Simulation summary

Q: What does PBEsol ΔSCF on r²SCAN geometries give for As on O's site in monoclinic ZrO2 (P21/c) (charge +1, on the O site with 3 Zr at 2.05 to 2.16 Å, atom: Zr with 6 O at 2.09 to 2.25 Å and 1 As at 2.54 Å, 2.4 Å from the defect) (remark: such values missed their lab check, which had only other elements; less sure, as charge may have moved towards the hole)?
A: The ΔBE(Zr 3d) vs. defect-free bulk is -0.60 eV.

Task: estimate the r²SCAN ΔSCF on HSE06 geometries result for a Zr atom (bonded to 6 O at 2.06 to 2.33 Å; 2.3 Å from the defect's centre; 0.9 Å into the orthorhombic Hf0.5Zr0.5O2 from the interface) at an O vacancy (charge -2; 0.3 Å into the orthorhombic Hf0.5Zr0.5O2 from the interface) in a stack of orthorhombic Hf0.5Zr0.5O2(100) on amorphous SiO2 (remark: atoms' shifts narrowly missed their lab check; one small model of the interface; the alloy is an ordered stand-in).
Answer: core-level Zr 3d binding-energy shift (relative to the mean line inside the orthorhombic Hf0.5Zr0.5O2 without the defect) -1.82 eV

Task: estimate the PBEsol ΔSCF on r²SCAN geometries result for a Zr atom (bonded to 8 O at 2.10 to 2.53 Å; 3.2 Å from the defect's centre; 3.0 Å into the monoclinic ZrO2(010) from the electrode's outer plane) at H on O's site (2.0 Å into the monoclinic ZrO2(010) from the electrode's outer plane) in a stack of monoclinic ZrO2(010) between TiN(001) electrodes with 5.5 more O per nm² (remark: atoms' shifts narrowly missed their lab check; one small model of the interface; includes a wider rearrangement of the stack; atoms move off their sites; a final state screened by an electron from the metal, up to 1 eV under the poorly screened one; the shift's zero is unsure by a few tenths of an eV).
Answer: binding-energy shift of the Zr 3d photoelectron line from its mean position in defect-free m-ZrO$_2$(010) at 3–5.5 Å from the metal 0.19 eV, Zr 3d binding-energy shift excluding final-state screening, referenced to the average 3 to 5.5 Å from the metal in monoclinic ZrO$_2$(010) without the defect 0.52 eV and final-state term of ΔE$_B$(Zr 3d) relative to the mean E$_B$ at 3–5.5 Å from the metal in defect-free monoclinic ZrO$_2$(010) -0.33 eV

Task: estimate the PBEsol ΔSCF on HSE06 geometries result for a Zr atom (bonded to 5 O at 1.97 to 2.26 Å and 1 H at 1.97 Å; bonded to the added H; 0.9 Å into the amorphous ZrO2 from the interface) at interstitial H (charge -1; 0.1 Å into the amorphous Al2O3 from the interface) in a stack of bilayer of a-ZrO$_2$ on top of a-Al$_2$O$_3$ (remark: atoms' shifts narrowly missed their lab check; one small model of the interface).
Answer: Zr 3d core-level shift with respect to the mean binding energy in the interior of a-ZrO$_2$ without the defect -0.37 eV, initial-state component of the Zr 3d binding-energy shift, referenced to the average peak position inside the pristine a-ZrO$_2$ -0.43 eV and final-state term in ΔE$_B$(Zr 3d), taking the interior mean of the defect-free amorphous ZrO$_2$ as zero 0.06 eV

Q: What does HSE06 ΔSCF on r²SCAN geometries give for C on O's site next to F on O's site in HfZrO4 (Pc) (polar orthorhombic phase, Hf and Zr in alternate (001) planes, charge +1, on the O site with 2 Zr at 2.04 to 2.16 Å and 1 Hf at 2.13 Å and the O site with 2 Hf at 2.04 to 2.13 Å and 1 Zr at 2.17 Å, atom: Zr with 5 O at 2.06 to 2.14 Å, 1 C at 2.15 Å and 1 F at 2.46 Å, 2.2 Å from the defect) (remark: such values missed their lab check, which had only other elements)?
A: The ΔBE(Zr 3d) vs. defect-free bulk is -0.77 eV.

Task: estimate the r²SCAN ΔSCF result for the Zr–F complex (ZrSi–FO) in alpha-quartz SiO$_2$ (P3$_2$21, no. 154) (charge -1, atom: Zr with 3 O at 1.96 to 2.01 Å and 1 F at 1.99 Å, part of the defect) (remark: such values missed their lab check, which had only other elements).
Answer: Zr 3d core-level binding energy shift relative to substitutional Zr on the Si site in charge state 0 -1.66 eV, initial-state term of ΔE$_B$(Zr 3d) (reference: Zr on the Si site, defect charge 0) -1.32 eV and final-state component of the Zr 3d CLS (vs. Zr_Si with q = 0) -0.34 eV

Q: What does PBEsol ΔSCF on HSE06 geometries give for a Zr atom (bonded to 7 O at 2.07 to 2.35 Å; 6.3 Å into the monoclinic ZrO2 from the interface) in a stack of ZrO$_2$ (monoclinic, (001) orientation) on SiO$_2$ (amorphous) (remark: atoms' shifts narrowly missed their lab check; one small model of the interface)?
A: The Zr 3d core-level shift relative to the mean binding energy inside the monoclinic ZrO$_2$ is 0.00 eV, the initial-state part of the Zr 3d shift (relative to the mean line inside the monoclinic ZrO2) is 0.01 eV and the final-state (screening) part of the Zr 3d shift (relative to the mean line inside the monoclinic ZrO2) is -0.01 eV.

Q: What does r²SCAN ΔSCF give for the Zr–C complex (ZrHf–CO) in m-HfO$_2$ (charge -2, on the O site with 4 Hf at 2.14 to 2.25 Å, atom: Zr with 6 O at 2.09 to 2.29 Å and 1 C at 2.10 Å, part of the defect) (remark: such values missed their lab check, which had only other elements; less sure, as charge may have moved towards the hole)?
A: The Zr 3d core-level binding energy shift relative to substitutional Zr on the Hf site in charge state 0 is -1.71 eV and the final-state component of the Zr 3d CLS (vs. Zr_Hf with q = 0) is -0.38 eV.

Q: What does PBEsol ΔSCF on HSE06 geometries give for a Zr atom (bonded to 7 O at 2.04 to 2.29 Å; 6.4 Å into the orthorhombic Hf0.5Zr0.5O2 from the interface) in a stack of o-Hf$_{0.5}$Zr$_{0.5}$O$_2$(100) on a-Al$_2$O$_3$ (remark: atoms' shifts narrowly missed their lab check; one small model of the interface; the alloy is an ordered stand-in)?
A: The Zr 3d binding energy minus its mean value inside the orthorhombic Hf$_{0.5}$Zr$_{0.5}$O$_2$ is -0.09 eV, the initial-state part of the Zr 3d shift (relative to the mean line inside the orthorhombic Hf0.5Zr0.5O2) is -0.08 eV and the final-state (screening) part of the Zr 3d shift (relative to the mean line inside the orthorhombic Hf0.5Zr0.5O2) is -0.01 eV.

Q: What does PBEsol ΔSCF on HSE06 geometries give for a Zr atom (bonded to 6 O at 1.95 to 2.49 Å; 0.8 Å into the amorphous SiO2 from the SiO2/ZrO2 interface nearest the channel's lower face) in a stack of ZrO$_2$/SiO$_2$/Si(001) (remark: atoms' shifts narrowly missed their lab check; one small model of the interface; a final state kept from drawing electrons into an empty level; includes this model's interface dipole)?
A: The Zr 3d binding energy shift relative to the average inside the amorphous ZrO$_2$ is 0.50 eV, the Zr 3d XPS shift (initial-state part, referenced to the average peak position inside the amorphous ZrO$_2$ film) is 0.26 eV and the screening contribution to the Zr 3d binding energy shift relative to the average in the amorphous ZrO$_2$ interior is 0.24 eV.